{"formula": "Zn4OTeS2", "sg": "#111", "xc": "MS2", "remark": "doubtful: it includes the strain energy of another functional's geometry", "alloy formation enthalpy from the P-43m parent compounds Zn4OS3 and Zn4OTe3 [meV atom⁻¹]": 47.57}